GLLB-SC predicts that cotunnite (PbCl$_2$) [Pnma] (+0.75% shear strain between [010] and [100]) has an orientationally averaged effective hole mass (harmonic average) of 2.115 m_0.